When an O atom (bonded to 1 Ga and 2 Zn; 2.94 Å from the defect) at interstitial H (charge -1; as a hydroxyl; nearest metals Ga at 2.3 Å, Zn at 2.5 Å, Zn at 3.0 Å, In at 3.2 Å and Zn at 3.4 Å) in amorphous mixed oxide of indium, gallium and zinc in the atomic proportions 1:3:2 is calculated with HSE06 on r2SCAN geometries (remark: such values missed their lab check; a learned potential made the glass; metals trap two of the electrons, and in HSE06 such forms are almost never as stable as charge +1), the ¹⁷O quadrupolar coupling constant C_Q is 5.16 MHz.

We ran LAK on r2SCAN geometries on an O atom (bonded to 2 Ga and 1 Zn at 1.83 to 2.07 Å) in amorphous ternary oxide containing gallium and zinc in a mole ratio of 1 to 5 (quenched, defect-free, sample ID 7) (remark: such values missed their lab check; a learned potential made the glass) and found that its ¹⁷O quadrupolar coupling constant C_Q is 5.16 MHz.

We ran LAK on r2SCAN geometries on an O atom (bonded to 3 In and 1 Zn; 3.41 Å from the defect) at an O vacancy (charge 0; the missing O was bonded to 2 In, 1 Ga and 1 Zn; nearest metals Ga at 2.2 Å, Zn at 2.2 Å, In at 2.3 Å, In at 2.6 Å and In at 3.0 Å) in amorphous mixed oxide of indium, gallium and zinc in the atomic proportions 2:1:1 (remark: such values missed their lab check; a learned potential made the glass; includes a lasting rearrangement of the glass) and found that its ¹⁷O quadrupolar coupling constant C_Q is 1.78 MHz.

When an O atom (bonded to 2 Ga and 1 Zn at 1.84 to 1.95 Å) in amorphous mixed oxide of indium, gallium and zinc in the atomic proportions 2:3:1 (quenched, defect-free, sample ID 3) is calculated with r2SCAN with semicore states (remark: such values missed their lab check; a learned potential made the glass), the ¹⁷O quadrupolar coupling constant C_Q is 4.89 MHz.

When an O atom (bonded to 1 In, 1 Ga and 2 Zn at 1.94 to 2.28 Å) in amorphous mixed oxide of indium, gallium and zinc in the atomic proportions 3:1:1 (quenched, defect-free, sample ID 7) is calculated with r2SCAN with semicore states (remark: such values missed their lab check; a learned potential made the glass), the ¹⁷O quadrupolar coupling constant C_Q is -2.48 MHz.

We ran HSE06 on r2SCAN geometries on an O atom (bonded to 1 In and 2 Zn; to 1 In and 3 Zn without the defect; 2.79 Å from the defect) at an O vacancy (charge 0; the missing O was bonded to 2 In and 1 Ga; nearest metals In at 1.6 Å, Ga at 1.7 Å, In at 2.4 Å, Zn at 3.3 Å and In at 3.6 Å) in amorphous In-Ga-Zn oxide (In:Ga:Zn = 5:1:6) (remark: such values missed their lab check; a learned potential made the glass; it may ionize in a larger cell) and found that its ¹⁷O quadrupolar coupling constant C_Q is 2.94 MHz.

When an O atom (bonded to 3 Ga at 1.83 to 2.02 Å) in amorphous Ga2O3 (defect-free, quenched sample 5) is calculated with LAK on r2SCAN geometries (remark: such values missed their lab check; a learned potential made the glass), the ¹⁷O quadrupolar coupling constant C_Q is 5.00 MHz.

We ran LAK on r2SCAN geometries on an O atom (bonded to 2 In and 1 Ga; 2.75 Å from the defect) at an O vacancy (charge 0; the missing O was bonded to 3 Ga; nearest metals Ga at 1.2 Å, Ga at 1.7 Å, Ga at 3.0 Å, Zn at 3.1 Å and Ga at 3.5 Å) in amorphous mixed oxide of indium, gallium and zinc in the atomic proportions 1:4:1 (remark: such values missed their lab check; a learned potential made the glass) and found that its ¹⁷O quadrupolar coupling constant C_Q is 5.22 MHz.

We ran r2SCAN on an O atom (bonded to 1 Ga and 3 Zn; 3.83 Å from the defect) at interstitial H (charge +1; as a hydroxyl; nearest metals Zn at 2.3 Å, Zn at 2.4 Å, Zn at 2.5 Å, Ga at 2.8 Å and Zn at 2.8 Å) in amorphous mixed oxide of indium, gallium and zinc in the atomic proportions 1:3:6 (remark: such values missed their lab check; a learned potential made the glass) and found that its ¹⁷O quadrupolar coupling constant C_Q is -2.96 MHz and its η_Q is 0.18.

When an O atom (bonded to 4 Zn; 3.35 Å from the defect) at interstitial H (charge +1; as a hydroxyl; nearest metals Zn at 2.4 Å, Zn at 2.5 Å, In at 2.6 Å, In at 2.9 Å and Zn at 2.9 Å) in amorphous ternary oxide containing indium and zinc in a mole ratio of 1 to 3 is calculated with HSE06 on r2SCAN geometries (remark: such values missed their lab check; a learned potential made the glass; includes a lasting rearrangement of the glass), the ¹⁷O quadrupolar coupling constant C_Q is 2.90 MHz.

When an O atom (bonded to 3 In and 1 Zn; 3.16 Å from the defect) at an O vacancy holding two H (charge 0; as two H on metals; the missing O was bonded to 2 In and 1 Zn; nearest metals Zn at 2.0 Å, In at 2.2 Å, In at 2.5 Å, Zn at 2.7 Å and In at 3.5 Å) in amorphous In-Zn oxide (In:Zn = 5:1) is calculated with HSE06 on r2SCAN geometries (remark: such values missed their lab check; a learned potential made the glass; includes a lasting rearrangement of the glass), the ¹⁷O quadrupolar coupling constant C_Q is 3.60 MHz.

We ran HSE06 on r2SCAN geometries on an O atom (bonded to 3 In and 1 Zn; to 2 In and 2 Zn without the defect; 3.67 Å from the defect) at interstitial H (charge -1; as a hydroxyl; nearest metals Zn at 2.4 Å, Zn at 2.5 Å, Zn at 2.5 Å, Zn at 2.5 Å and In at 3.1 Å) in amorphous ternary oxide containing indium and zinc in a mole ratio of 1 to 2 (remark: such values missed their lab check; a learned potential made the glass; it may ionize in a larger cell; metals trap two of the electrons, and in HSE06 such forms are almost never as stable as charge +1; includes a lasting rearrangement of the glass) and found that its ¹⁷O quadrupolar coupling constant C_Q is -1.79 MHz.

When an O atom (bonded to 1 Ga and 3 Zn; 3.11 Å from the defect) at interstitial H (charge +1; as a hydroxyl; nearest metals Ga at 2.4 Å, Zn at 2.5 Å, Zn at 2.5 Å, Zn at 2.7 Å and Zn at 2.7 Å) in amorphous ternary oxide containing gallium and zinc in a mole ratio of 1 to 2 is calculated with LAK on r2SCAN geometries (remark: such values missed their lab check; a learned potential made the glass; includes a lasting rearrangement of the glass), the ¹⁷O quadrupolar coupling constant C_Q is -2.87 MHz.

When an O atom (bonded to 3 Ga at 1.89 to 1.92 Å) in amorphous ternary oxide containing gallium and zinc in a mole ratio of 5 to 1 (quenched, defect-free, sample ID 8) is calculated with LAK on r2SCAN geometries (remark: such values missed their lab check; a learned potential made the glass), the ¹⁷O quadrupolar coupling constant C_Q is 5.43 MHz.

When an O atom (bonded to 2 Ga and 1 Zn; 3.74 Å from the defect) at an O vacancy (charge +2; the missing O was bonded to 2 In and 2 Zn; nearest metals In at 2.4 Å, In at 2.4 Å, Zn at 2.6 Å, Zn at 3.4 Å and Zn at 3.5 Å) in amorphous mixed oxide of indium, gallium and zinc in the atomic proportions 2:1:3 is calculated with HSE06 on r2SCAN geometries (remark: such values missed their lab check; a learned potential made the glass), the ¹⁷O quadrupolar coupling constant C_Q is -4.34 MHz.

We ran HSE06 on r2SCAN geometries on an O atom (neighbours Ga at 1.95 Å (which has 4 O), In at 2.23 Å (6 O), In at 2.24 Å (5 O), In at 2.35 Å (6 O); 2.42 Å from the defect) at an O vacancy (charge 0; the missing O was bonded to 2 In and 1 Ga; nearest metals In at 1.9 Å, In at 2.1 Å, Ga at 2.2 Å, In at 3.6 Å and In at 3.6 Å) in amorphous ternary oxide containing indium and gallium in a mole ratio of 2 to 1 (remark: such values missed their lab check; a learned potential made the glass; it may ionize in a larger cell) and found that its ¹⁷O quadrupolar coupling constant C_Q is -2.46 MHz and its η_Q is 0.84.

When an O atom (bonded to 3 In and 1 Zn; 2.68 Å from the defect) at an O vacancy (charge 0; the missing O was bonded to 1 In and 3 Zn; nearest metals Zn at 1.9 Å, In at 2.2 Å, Zn at 2.3 Å, Zn at 2.3 Å and In at 3.3 Å) in amorphous ternary oxide containing indium and zinc in a mole ratio of 2 to 1 is calculated with HSE06 on r2SCAN geometries (remark: such values missed their lab check; a learned potential made the glass; includes a lasting rearrangement of the glass), the ¹⁷O quadrupolar coupling constant C_Q is 1.50 MHz.

When an O atom (bonded to 3 Ga; 2.98 Å from the defect) at an O vacancy (charge 0; the missing O was bonded to 2 Ga and 1 Zn; nearest metals Ga at 1.4 Å, Zn at 1.8 Å, Ga at 2.0 Å, Zn at 3.1 Å and Zn at 3.2 Å) in amorphous ternary oxide containing gallium and zinc in a mole ratio of 1 to 1 is calculated with HSE06 on r2SCAN geometries (remark: such values missed their lab check; a learned potential made the glass), the ¹⁷O quadrupolar coupling constant C_Q is 6.17 MHz.

We ran r2SCAN with semicore states on an O atom (bonded to 3 In at 2.06 to 2.10 Å) in amorphous mixed oxide of indium, gallium and zinc in the atomic proportions 10:1:1 (quenched, defect-free, sample ID 7) (remark: such values missed their lab check; a learned potential made the glass) and found that its ¹⁷O quadrupolar coupling constant C_Q is 4.62 MHz.

When an O atom (bonded to 2 Ga and 1 Zn; 3.45 Å from the defect) at interstitial H (charge +1; as a hydroxyl; nearest metals Ga at 2.3 Å, Ga at 2.4 Å, Ga at 2.6 Å, Zn at 2.6 Å and Zn at 3.0 Å) in amorphous Ga-Zn oxide (Ga:Zn = 2:1) is calculated with LAK on r2SCAN geometries (remark: such values missed their lab check; a learned potential made the glass; the sign means little, as η is near 1), the ¹⁷O quadrupolar coupling constant C_Q is 4.65 MHz.

When an O atom (bonded to 3 In and 2 Ga; to 2 In and 2 Ga without the defect; 3.90 Å from the defect) at an O vacancy (charge +2; the missing O was bonded to 1 In and 2 Ga; nearest metals Ga at 2.1 Å, Ga at 2.2 Å, In at 2.9 Å, In at 3.3 Å and Ga at 3.4 Å) in amorphous ternary oxide containing indium and gallium in a mole ratio of 1 to 2 is calculated with LAK on r2SCAN geometries (remark: such values missed their lab check; a learned potential made the glass), the ¹⁷O quadrupolar coupling constant C_Q is 2.00 MHz.

We ran HSE06 on r2SCAN geometries on an O atom (bonded to 2 In and 1 Zn; 2.89 Å from the defect) at an O vacancy (charge 0; the missing O was bonded to 1 In, 1 Ga and 1 Zn; nearest metals Ga at 1.6 Å, In at 1.6 Å, Zn at 2.0 Å, In at 3.3 Å and Zn at 3.4 Å) in amorphous mixed oxide of indium, gallium and zinc in the atomic proportions 2:1:2 (remark: such values missed their lab check; a learned potential made the glass) and found that its ¹⁷O quadrupolar coupling constant C_Q is 5.83 MHz.

We ran HSE06 on r2SCAN geometries on an O atom (bonded to 2 In and 1 Ga; 3.71 Å from the defect) at interstitial H (charge -1; as H on metal; nearest metals Zn at 1.7 Å, In at 1.8 Å, In at 2.6 Å, In at 3.3 Å and Ga at 3.7 Å) in amorphous In-Ga-Zn oxide (In:Ga:Zn = 3:2:1) (remark: such values missed their lab check; a learned potential made the glass; usually not the lowest form at this charge) and found that its ¹⁷O quadrupolar coupling constant C_Q is 6.08 MHz.

We ran r2SCAN on an O atom (bonded to 4 Zn; 3.54 Å from the defect) (the higher in coupling of 2 such) at interstitial H (charge +1; as a hydroxyl; nearest metals Zn at 2.3 Å, Zn at 2.3 Å, Zn at 2.6 Å, Zn at 2.6 Å and Zn at 2.7 Å) in amorphous ternary oxide containing indium and zinc in a mole ratio of 1 to 5 (remark: such values missed their lab check; a learned potential made the glass) and found that its ¹⁷O quadrupolar coupling constant C_Q is 2.72 MHz and its η_Q is 0.27.